Formula	Space group	System	Functional	Remark	Maximum zone-center phonon frequency (no LO-TO splitting) [1/cm]
Al2NP	Pmc21, no. 26	-	PBEsol	without LO-TO splitting	670
ordered Ta0.5Nb0.5Bi	Pmm2, no. 25	-2% biaxial strain in the (010) plane	r²SCAN	without LO-TO splitting	212
SnPdTe3S	Cm	-	r2SCAN+D3(BJ)	doubtful; without LO-TO splitting	226
F2NbS2	P-1, no. 2	at 2 GPa	HSE06+D3(BJ)	without LO-TO splitting	619